WSeS (P-3m1)
functional: optB86b-vdW
magnetic moment: 0.00 μB/atom

LaMg3Ag2 (P6/mmm)
functional: r²SCAN
ΔH_f: -0.23 eV atom⁻¹

Ba2Pb(AsO4)2 (R-3m), (10-11) face
functional: r²SCAN
IP: 5.19 eV

beta-InSe (P63/mmc), Sn-for-Se substitution (Sn_Se)
functional: the study of a defect (r2SCAN+rVV10, along one configuration coordinate)
defect luminescence FWHM at 300 K: 0.30 eV
defect electron-phonon coupling strength (Huang-Rhys S): 24.9

KGaSi2O6 leucite (I41/a)
functional: r2SCAN+rVV10
remark: with most of the surface rearranged
average surface energy of the equilibrium crystal shape: 1.08 J/m²
Wulff area fraction of the main facet family: 27 %
equilibrium morphology flatness: 1.1
equilibrium crystal shape (ECS) elongation: 1
Wadell sphericity of the Wulff polyhedron: 0.914
nanoparticle formation energy (size 5 nm): -2.605 eV atom⁻¹

BaBi2O4 (C2/m), (100) surface
functional: r²SCAN
γ_surf: 0.06 J/m²

shandite-type Rh3Tl2S2, (0001) face
functional: the study of adsorption in BEEF-vdW (on RPBE's structures)
BEEF-vdW ensemble uncertainty in the H adsorption energy: 0.09 eV
BEEF-vdW ensemble uncertainty in the S adsorption energy: 0.17 eV
BEEF-vdW ensemble standard deviation of E_ads(H) − E_ads(S): 0.14 eV

La2Bi4O9 (C2)
functional: r2SCAN+rVV10
ΔH_f: -2.14 eV atom⁻¹

Nb3SI4Cl3 (P3m1)
functional: r2SCAN+rVV10
volume per atom: 27.7 Å³/atom

Lu2Pt2O7 (Fd-3m)
functional: HSE
magnetic moment: 0.00 μB/atom

Ba2ErO3Br (P4/nmm), ISPIN = 1
functional: r²SCAN
remark: 4f levels left out
theoretical band-gap energy: 3.94 eV

LiAg26F27 (Fm-3m)
functional: r²SCAN
volume per atom: 14.6 Å³/atom

YScO2 (R-3m)
functional: r²SCAN
equilibrium crystal shape (ECS) elongation: 1.29
equilibrium morphology flatness: 1
Wulff area fraction of the main facet family: 75 %
average surface energy of the equilibrium crystal shape: 0.986 J/m²
nanoparticle formation energy (size 5 nm): -3.018 eV atom⁻¹
Wadell sphericity of the Wulff polyhedron: 0.87

Ti63Al (Fmm2)
functional: r²SCAN
magnetic moment: 0.00 μB/atom

AgZn7Ni8O16 (R-3m)
functional: r2SCAN+U
G: 65 GPa
elastic modulus (E): 175 GPa

Al7Ti8NbN16 (P-1)
functional: r²SCAN
volume per atom: 9.1 Å³/atom

DyBr2Cl (C2/m)
functional: optB86b-vdW
remark: 4f moments left out
2D magnetization M_2D of a freestanding layer: 0 μB per nm²

Zn(NH3)CO3 (Pna21)
functional: HSE
theoretical smallest direct gap: 5.80 eV

SnXe7I8F56 (C2/m), gap: HSE06
functional: the Bethe-Salpeter equation (on r2SCAN's bands)
BSE-calculated electron–hole binding energy of the lowest-lying spin-singlet exciton: 2.097 eV
total oscillator strength density of the lowest-lying bright exciton: 0.17 per nm³
first bright exciton's oscillator strength in its most strongly absorbed polarisation: 0.5 per nm³
exciton singlet–triplet splitting: 778.8 meV

B1 CrN, interstitial Ne atom (Ne_i)
functional: r²SCAN
lattice volume expansion due to a single neon interstitial: 16.4 Å^3
change in total magnetization of the cell upon insertion of one Ne atom: 0.00 μB

Zn2GaPN4 (I-4), Mn-for-Ga substitution (Mn_Ga)
functional: r2SCAN, against HSE06's band edges
donor ionization energy: 2.52 eV
acceptor ionisation energy (E_A − E_V): 2.02 eV
depth of the defect's deepest level from the nearer band edge: 1.86 eV
defect luminescence band maximum: 1.47 eV
classical barrier for nonradiative carrier capture: 0.97 eV

rock-salt LaN (Fm-3m)
functional: r2SCAN+rVV10
volumetric mass density: 6.86 g/cc
cohesive energy: 6.10 eV atom⁻¹
observed: density 6.73 g/cm³ (cubic, 298 K), cohesive energy 289 kcal/mol, or 6.27 eV per atom (six-coordinate structure)

ScIn3S6 (I41/amd)
functional: DD-r2SCANH with spin-orbit coupling
theoretical band-gap energy: 2.18 eV

Mg15OsSi16O48 (Cm), (100) face
functional: r²SCAN
γ_surf: 1.04 J/m²

MgZn3O4 (Pmn21), (120) face
functional: r²SCAN
γ_surf: 1.24 J/m²

Ga7Te10 (R32), Ge on Te's site
functional: the study of a defect (r2SCAN+rVV10, against HSE06's band edges)
defect formation energy at mid-gap under the most favorable growth conditions: 0.84 eV

TaW4 (I4/m), (310) face
functional: r²SCAN
γ_surf: 3.40 J/m²

LaMg12 (I4/mmm), interstitial H
functional: r²SCAN
binding energy of a single interstitial H atom: 0.08 eV
lattice volume expansion due to a single hydrogen interstitial: 1.4 Å^3
change in total magnetization of the cell upon insertion of one H atom: 0.00 μB

HfAu (P4/nmm)
functional: r²SCAN
relative area of the {001} form in the equilibrium morphology: 19.9 %

LiHgAsO4 (Cmcm), neutral O vacancy (V_O)
functional: r2SCAN with the RPA's correction
RPA-corrected E_f(V_O): 2.72 eV

arsenopyrite-type RuSbS
functional: HSE
theoretical smallest direct gap: 1.74 eV

Pd15AgSn4 (P4/mmm), (115) face
functional: r²SCAN
γ_surf: 1.24 J/m²